Calculated properties

rSCAN gives Nb₃Ta₃Al₂ (space group No. 25) (remark: doubtful: it includes the strain energy of another functional's geometry) a heat of formation of -0.18 eV per atom.
BLYP predicts that RbLaIrO₄ (space group No. 107) (remark: doubtful: it includes the strain energy of another functional's geometry) has a heat of formation of -1.86 eV per atom.